Simulation summary

r²SCAN run on Lu2Al2GaN5 (space group R-3m, #166) finished: theoretical smallest direct gap = 2.399 eV
rVV10 run on SrBi2O4 (space group C2/m, #12), +1.5% isotropic strain within the (100) plane finished: theoretical smallest direct gap = 2.397 eV